According to HSE06 on r2SCAN geometries, N on an interstitial site at the Frank sessile partial dislocation of interstitial type in cubic Si (Fd-3m) (Burgers vector 1/3⟨111⟩, line along ⟨110⟩, fault plane (111), core structure: 5/7 ring, with every atom fourfold, one defect per 15.4 Å of line) (remark: the same calculation in r2SCAN missed its lab check) has a binding energy to the dislocation (positive = attractive) at a Fermi level 0.19 eV above the VBM of 2.32 eV and a binding energy to the dislocation (positive = attractive) at a Fermi level 0.8 eV above the VBM of 2.36 eV.

According to dielectric-dependent r2SCAN hybrid on r2SCAN geometries, C_Ga at the Ga core of the 90° Shockley partial dislocation in cubic GaAs (F-43m) (Burgers vector 1/6⟨112⟩, line along ⟨110⟩, glide plane (111), core structure: glide set, with the double-period reconstruction, one defect per 16.0 Å of line) (remark: the same calculation in r2SCAN missed its lab check in Si; includes the potential of a charged line, which depends on the cell) has a defect–dislocation binding energy for q = +1, positive for attraction of 1.28 eV.

According to RPBE on PBEsol geometries, substitutional Ir (W site) at the 1/2⟨111⟩ dislocation of screw character in cubic W (Im-3m) (Burgers vector b = 1/2⟨111⟩, ξ = ⟨111⟩, linear defect density of 1 per 8.2 Å) (remark: the same calculation in r2SCAN missed its lab check) has an E$_b$ to the dislocation, positive if attractive of 1.05 eV.

At the RPBE on PBEsol geometries level, substitutional Ru (Mo site) at the 1/2⟨111⟩ dislocation of screw character in cubic Mo (Im-3m) (Burgers vector b = 1/2⟨111⟩, ξ = ⟨111⟩, linear defect density of 1 per 8.1 Å) (remark: the same calculation in r2SCAN missed its lab check in other metals) shows an E$_b$ to the dislocation, positive if attractive of 0.54 eV.

According to HSE06 on r2SCAN geometries, interstitial Ni at the Si core of the basal 90° Shockley partial in SiC (P63mc) (4H polytype, Burgers vector 1/3⟨1-100⟩, line along ⟨11-20⟩, glide plane (0001), core structure: glide set, with the double-period reconstruction, one defect per 12.3 Å of line) (remark: the same calculation in r2SCAN missed its lab check in Si) has a defect–dislocation binding energy for q = 0, positive for attraction of 1.45 eV and a defect–dislocation binding energy for q = +1, positive for attraction of 2.14 eV.

At the RPBE on PBEsol geometries level, N interstitial at a basal ⟨a⟩ edge dislocation in hexagonal Ru (P6$_3$/mmc) (Burgers vector b = 1/3⟨11-20⟩, dislocation line ∥ ⟨1-100⟩, glide plane (0001), defect spacing along the line 9.3 Å) (remark: the same calculation in r2SCAN missed its lab check in other metals) shows an E$_b$ to the dislocation, positive if attractive of 1.83 eV.

According to r2SCAN meta-GGA, Ni interstitial at the c-screw threading dislocation of hexagonal GaN (P6$_3$mc) (pure screw, b = [0001] along its own line, minimum-energy core found, single defect in a cell 10.4 Å long along the line) (remark: this method missed its lab check in Si) has a binding energy to the dislocation (positive = attractive) at a Fermi level 1.02 eV above the VBM of 4.02 eV and a binding energy to the dislocation (positive = attractive) at a Fermi level 2.25 eV above the VBM of 4.34 eV.